Computed values

The point defect Ba_C in 3C-silicon carbide (charge +4, no free-carrier scattering, 1e20 defects/cm³) was studied in r2SCAN + T-matrix and Boltzmann transport (remark: this method missed its lab check on dopants that give free carriers; the defect's scattering is probably a little low), where its average rate of phonon scattering by defects at 2 THz from bond-stiffness changes alone equals 0.48 ns⁻¹, its average rate of phonon scattering by defects at 3 THz from bond-stiffness changes alone equals 3.5 ns⁻¹, its average rate of phonon scattering by defects at 4 THz from bond-stiffness changes alone equals 32 ns⁻¹, its average rate of phonon scattering by defects at 6 THz from bond-stiffness changes alone equals 90 ns⁻¹, its average rate of phonon scattering by defects at 8 THz from bond-stiffness changes alone equals 170 ns⁻¹ and its average rate of phonon scattering by defects at 12 THz from bond-stiffness changes alone equals 200 ns⁻¹.